Computed values

We ran HSE on CuNiO₂ (space group Pmmm, no. 47) (+1% [010] uniaxial strain, lateral dimensions fixed) and found that its density of states within about 0.4 eV of the Fermi level is 0.198 states/eV per atom.
We ran GGA-PBEsol on Fe₃Pt₂Pd (space group P4/mmm, no. 123) (120° spiral spin structure) and found that its density of states within about 0.4 eV of the Fermi level is 1.380 states/eV per atom, its largest spin moment on one atom is 2.783 μB and its energy relative to the parallel start is 186.6 meV per Fe atom.
When Hf4CO (space group I41md) is calculated with r²SCAN+rVV10, the density of states within about 0.4 eV of the Fermi level is 0.380 states/eV per atom.
When SrCaCoMoO₆ (space group P4₂/m, no. 84) is calculated with r²SCAN, the density of states within about 0.4 eV of the Fermi level is 0.180 states/eV per atom, the largest spin moment on one atom is 2.679 μB and the energy relative to the I-4 order is 5.417 meV/atom.
When HfNi₆Ge₆ (space group P6/mmm, no. 191) is calculated with optB88-vdW, the density of states within about 0.4 eV of the Fermi level is 0.620 states/eV per atom.
We ran r²SCAN on Fe₈Co₄SiGe₃ (space group P4̄3m, no. 215) and found that its density of states within about 0.4 eV of the Fermi level is 0.596 states/eV per atom, its spin polarisation near the Fermi level is -34.25 %, its shear modulus (Hill average) is 84.84 GPa, its Young's modulus (Hill average) is 221.3 GPa, its elastic constant C11 is 239.5 GPa and its elastic constant C12 is 163.0 GPa.
When Co9ZnGa2 (space group P4/mmm) (at 12 GPa) is calculated with GGA-PBEsol, the density of states within about 0.4 eV of the Fermi level is 1.442 states/eV per atom, the spin polarisation near the Fermi level is -65.05 % and the largest spin moment on one atom is 1.505 μB.
When Mn₃Co₂Ni₇ (space group Pmmm, no. 47) (under uniaxial strain of -1.5% in the [100] direction) is calculated with GGA-PBEsol, the density of states within about 0.4 eV of the Fermi level is 1.304 states/eV per atom, the spin polarisation near the Fermi level is 19.49 %, the largest spin moment on one atom is 2.803 μB, the energy relative to the unstrained cell is 1.160 meV/atom and the uniaxial stress, positive in tension is -2.415 GPa.
We ran MS-B86bl on HfCoSi (space group Pnma) and found that its density of states within about 0.4 eV of the Fermi level is 0.648 states/eV per atom.
When NbWZr₂S₈ (space group P3m1, no. 156) (under 0.5 GPa) is calculated with r²SCAN+D3(BJ)-ATM, the density of states within about 0.4 eV of the Fermi level is 0.323 states/eV per atom.
When Mn3B (space group Pnma) (on the lattice of Mn3C) is calculated with r²SCAN, the density of states within about 0.4 eV of the Fermi level is 1.031 states/eV per atom.
When Ag4CuAuBi2Te8 (space group I-4m2) (on the lattice of Ag4CuAuV2Te8) is calculated with DFT-LDA, the density of states within about 0.4 eV of the Fermi level is 0.653 states/eV per atom.
When Ni₃Au₆Sn₂Bi (space group P3m1, no. 156) is calculated with GGA-PBEsol, the density of states within about 0.4 eV of the Fermi level is 0.515 states/eV per atom.
When Cu₄Si₂SeSTe₄ (space group Cm, no. 8) is calculated with r²SCAN, the density of states within about 0.4 eV of the Fermi level is 0.264 states/eV per atom.
When Y₅Ga₃ (space group P6₃/mcm, no. 193) is calculated with GGA-PBEsol, the density of states within about 0.4 eV of the Fermi level is 1.196 states/eV per atom.
When Mo₂WVSe₅Te₃ (space group Pm, no. 6) (under 1.5 GPa) is calculated with rev-vdW-DF2 (remark: doubtful: the average over energy may be far from the value at the Fermi level itself, and can even change the other way), the density of states within about 0.4 eV of the Fermi level is 0.444 states/eV per atom.
We ran r²SCAN+D3(BJ)+SOC on Ba₂Nb₅O₉ (space group P4/mmm, no. 123) and found that its density of states within about 0.4 eV of the Fermi level is 0.176 states/eV per atom.
When MnPd₈ (space group I4/mmm, no. 139) (in the ferromagnetic phase) is calculated with HSE12s, the density of states within about 0.4 eV of the Fermi level is 0.431 states/eV per atom, the spin polarisation near the Fermi level is -59.16 % and the largest spin moment on one atom is 4.500 μB.
When Pt3Ni4 (space group Immm) (spins alternating (110) planes) is calculated with r²SCAN, the density of states within about 0.4 eV of the Fermi level is 1.346 states/eV per atom, the largest spin moment on one atom is 0.879 μB and the energy relative to the ferromagnetic start is 86.69 meV per Ni atom.
When Y₂Cu₄Sb₅ (space group I4/mmm, no. 139) is calculated with GGA-PBEsol, the density of states within about 0.4 eV of the Fermi level is 0.304 states/eV per atom, the shear modulus (Hill average) is 26.54 GPa, the Young's modulus (Hill average) is 71.91 GPa, the elastic constant C11 is 135.8 GPa, the elastic constant C12 is 59.01 GPa and the elastic constant C13 is 65.31 GPa.
When Fe₂Pt₃Co₇ (space group C2/m, no. 12) is calculated with GGA-PBEsol, the density of states within about 0.4 eV of the Fermi level is 1.073 states/eV per atom, the spin polarisation near the Fermi level is -48.06 %, the shear modulus (Hill average) is 112.1 GPa, the Young's modulus (Hill average) is 290.2 GPa, the largest spin moment on one atom is 2.762 μB and the Poisson's ratio (Hill average) is 0.294.
When PtNi₈ (space group I4/mmm, no. 139) (spin polarization neglected) is calculated with N12, the density of states within about 0.4 eV of the Fermi level is 2.269 states/eV per atom and the energy relative to the ferromagnetic start is 37.25 meV per Ni atom.
When CoNiCu₃ (space group Cm, no. 8) is calculated with GGA-PBEsol, the density of states within about 0.4 eV of the Fermi level is 0.704 states/eV per atom, the spin polarisation near the Fermi level is -47.78 %, the largest spin moment on one atom is 1.639 μB and the energy relative to the I4mm order is 0.698 meV/atom.
We ran HSEsol on Fe₅Co₆Ga (space group Cmmm, no. 65) (+1.5% shear deformation between [001] and [010]) and found that its density of states within about 0.4 eV of the Fermi level is 0.134 states/eV per atom, its spin polarisation near the Fermi level is 80.49 % and its largest spin moment on one atom is 3.237 μB.